First-principles data

According to r2SCAN-D4//ωB97X-D3(BJ), the gas-phase dissociation Au(PH3) → Au + PH3 (remark: not checked against measurements) has a bond dissociation energy at 0 K of 1.18 eV. At the B2GP-PLYP-D3(BJ)//ωB97X-D3(BJ) level, the gas-phase dissociation Zn(GeH3)Cl → ZnCl + GeH3 (remark: not checked against measurements) shows a bond dissociation energy at 0 K of 2.98 eV. According to PBE0-D3(BJ)//ωB97X-D3(BJ), the gas-phase diatomic YF dissociating to Y + F (remark: not checked against measurements; an atom's spin-orbit lowering may be too small) has a bond dissociation energy at 0 K of 6.69 eV. According to ωB97M-V//ωB97X-D3(BJ), the reaction SnF$_{3}$Br(g) → SnF$_{3}$(g) + Br(g) (remark: not checked against measurements) has a bond dissociation energy at 0 K of 2.96 eV. According to B2GP-PLYP-D3(BJ)//ωB97X-D3(BJ), the gas-phase dissociation YCl3(AsH3) → YCl2(AsH3) + Cl (remark: not checked against measurements) has a bond dissociation energy at 0 K of 5.74 eV. According to B2GP-PLYP-D3(BJ)//ωB97X-D3(BJ), vapor-phase RuI$_{2}$(CO)$_{3}$ splitting into neutral RuI$_{2}$(CO)$_{2}$ and CO fragments (remark: not checked against measurements) has a bond dissociation energy at 0 K of 1.31 eV. According to r2SCAN-D4//ωB97X-D3(BJ), the gas-phase dissociation ZrCpH3 → ZrH3 + Cp (remark: not checked against measurements) has a bond dissociation energy at 0 K of 4.51 eV. According to r2SCAN-D4//ωB97X-D3(BJ), vapor-phase CoF(CO)$_{3}$ splitting into neutral CoF(CO)$_{2}$ and CO fragments (remark: not checked against measurements; a ground state's spin is unsure) has a bond dissociation energy at 0 K of 1.17 eV. According to ωB97M-V//ωB97X-D3(BJ), the gas-phase dissociation Ti(NH2)(NMe2)2 → Ti(NMe2)2 + NH2 (remark: not checked against measurements) has a bond dissociation energy at 0 K of 4.13 eV. According to B2GP-PLYP-D3(BJ)//ωB97X-D3(BJ), the gas-phase dissociation Fe(CO)4(SMe2) → Fe(CO)3(SMe2) + CO (remark: not checked against measurements; the double hybrid and the other functionals disagree; a ground state's spin is unsure; spin-contaminated) has a bond dissociation energy at 0 K of 3.46 eV. According to B2GP-PLYP-D3(BJ)//ωB97X-D3(BJ), the gas-phase dissociation CH2(SiMe3)2 → (CH3)2SiCH2Si(CH3)3 + CH3 (parent molecule: bis(trimethylsilyl)methane) (remark: not checked against measurements) has a bond dissociation energy at 0 K of 3.83 eV. According to B2GP-PLYP-D3(BJ)//ωB97X-D3(BJ), the gas-phase dissociation GeS → Ge + S (remark: not checked against measurements; an atom's spin-orbit lowering may be too small) has a bond dissociation energy at 0 K of 5.61 eV.